{"formula": "Co2Rh2MoTa3", "sg": "Fmm2", "xc": "PET-OMat-S (machine-learned potential)", "cell volume per atom [Å3/atom]": 14.8}
{"formula": "BaMgO2", "sg": "Pnma", "xc": "rigid-ion Morse (force field)", "cell volume per atom [Å3/atom]": 15.8}
{"formula": "Pb2NaRbSbAs", "sg": "Cm", "xc": "r2SCAN", "cell volume per atom [Å3/atom]": 34.4}
{"formula": "TeS2", "sg": "C2", "xc": "HSE06+D3(BJ)", "cell volume per atom [Å3/atom]": 25.2}